Calculated properties

formula; system; method; remark; result
freestanding (100)-oriented HfO₂ thin film 6 cation layers thick, cut from the ferroelectric orthorhombic Pca2_1 phase; polar axis c, 1×2 cell, bare, doped with 1 Zr for Hf per 51 Å² cell, dopants in the middle layers; one-shot HSE06 on r²SCAN+rVV10 orbitals and geometries; "not checked against measurements; the k-mesh can miss a band edge"; "ionization energy averaged over both surfaces 8.43 eV; electron affinity E_vac − EC (avg. of both sides) 2.90 eV; calculated bandgap energy (counting any surface states) 5.53 eV"
freestanding (011)-oriented HfO₂ thin film 8 cation layers thick, cut from the ferroelectric orthorhombic Pca2_1 phase; polar axis c, with 3 × (O replaced by NH) on each face per 37 Å² cell; r²SCAN+rVV10; "not checked against measurements; it may have no barrier to the lower form; sensitive to the arrangement of H; only metastable; the k-mesh can miss a band edge"; "ionisation potential at the negatively polarised face 4.54 eV; E_vac − E_CBM at the negative polar face 1.78 eV"
isolated slab of 6 cation layers cleaved from bulk Fm-3m fluorite CeO₂ parallel to (100); with 1 × (3 O replaced by 2 N) on each face per 29 Å² cell; HSE06 on r²SCAN+rVV10 geometries; "not checked against measurements; the k-mesh can miss a band edge"; "ionization energy averaged over both surfaces 5.25 eV; electron affinity E_vac − EC (avg. of both sides) 2.62 eV; calculated bandgap energy (counting any surface states) 2.63 eV"
free-standing (101̄0) film of 8 cation layers cut from hexagonal (P-3m1) La₂O₃; indexed on a 3.9 × 3.9 × 6.1 Å cell, bare; r²SCAN+rVV10; "the same calculation in HSE06 missed its lab check; the k-mesh can miss a band edge"; "ionization energy (IE) from the bulk VBM to the higher of the two faces' vacuum levels 5.67 eV; bulk-referenced ionization potential on the side with the lower vacuum level 5.64 eV"